Simulation summary

| formula | symmetry | method | result |
|---|---|---|---|
| cubic K4HgPu3O12 | Im-3m | r2SCAN meta-GGA | minimum plutonium–oxygen bond distance d_min 1.92 Å; minimum mercury–oxygen bond distance d_min 2.34 Å; minimum potassium–oxygen bond distance d_min 3.01 Å |
| monoclinic Rb2AgPbCl6 | P21/c | r2SCAN+rVV10 | minimum silver–chlorine bond distance d_min 2.59 Å; minimum lead–chlorine bond distance d_min 2.72 Å; minimum rubidium–chlorine bond distance d_min 3.34 Å |
| CuInTiTe3 | Cmcm | r2SCAN+rVV10 | minimum copper–tellurium bond distance d_min 2.55 Å; minimum titanium–tellurium bond distance d_min 2.82 Å; minimum indium–tellurium bond distance d_min 3.29 Å |
| monoclinic Cu3Fe2(SeO3)6 | P21/c | r2SCAN+U | minimum selenium–oxygen bond distance d_min 1.68 Å; minimum copper–oxygen bond distance d_min 1.91 Å; minimum iron–oxygen bond distance d_min 1.98 Å |
| monoclinic Li2SmSbS4 | P2/m | r2SCAN meta-GGA | minimum lithium–sulfur bond distance d_min 2.73 Å; minimum antimony–sulfur bond distance d_min 2.74 Å; minimum samarium–sulfur bond distance d_min 2.78 Å |
| Ni8Ir2Ga | C2/m | r2SCAN meta-GGA | distance between nearest nickel atoms 2.46 Å; minimum nickel–iridium bond distance d_min 2.48 Å; minimum nickel–gallium bond distance d_min 2.51 Å |
| hexagonal lanthanum phosphide (LaP) | P63/mmc | r2SCAN+rVV10 | minimum lanthanum–phosphorus bond distance d_min 3.01 Å |
| TaCrB | Pnma | r2SCAN meta-GGA | minimum chromium–boron bond distance d_min 2.20 Å; minimum tantalum–boron bond distance d_min 2.39 Å |
| monoclinic Ru2Rh5Pt5 | C2/m | r2SCAN meta-GGA | minimum ruthenium–rhodium bond distance d_min 2.67 Å; minimum rhodium–platinum bond distance d_min 2.68 Å; distance between nearest platinum atoms 2.71 Å; minimum ruthenium–platinum bond distance d_min 2.72 Å |
| monoclinic ZrMnZn11 | C2/m | r2SCAN meta-GGA | distance between nearest zinc atoms 2.52 Å; minimum manganese–zinc bond distance d_min 2.54 Å; minimum zirconium–zinc bond distance d_min 3.01 Å |
| cubic ScRhIrAl | F-43m | r2SCAN meta-GGA | minimum rhodium–aluminum bond distance d_min 2.68 Å; minimum scandium–iridium bond distance d_min 2.68 Å; minimum scandium–rhodium bond distance d_min 2.68 Å |
| tetragonal Rb2Na5O2Cl3 | I4/mmm | r2SCAN meta-GGA | minimum sodium–oxygen bond distance d_min 2.23 Å; minimum rubidium–oxygen bond distance d_min 2.68 Å; minimum sodium–chlorine bond distance d_min 3.17 Å |
| rhombohedral Ni4Ga3Ge | R3 | r2SCAN meta-GGA | minimum nickel–germanium bond distance d_min 2.34 Å; minimum nickel–gallium bond distance d_min 2.41 Å |
| HfTi3N4 | Pm-3m | r2SCAN meta-GGA | minimum hafnium–nitrogen bond distance d_min 2.16 Å; minimum titanium–nitrogen bond distance d_min 2.16 Å |
| Rb2Al2O(AsO4)2 | P-1 | r2SCAN meta-GGA | minimum arsenic–oxygen bond distance d_min 1.64 Å; minimum aluminum–oxygen bond distance d_min 1.69 Å; minimum rubidium–oxygen bond distance d_min 2.84 Å |
| monoclinic Na2Mn3PuS6 | C2/m | r2SCAN meta-GGA | minimum manganese–sulfur bond distance d_min 2.55 Å; minimum plutonium–sulfur bond distance d_min 2.70 Å; minimum sodium–sulfur bond distance d_min 2.79 Å |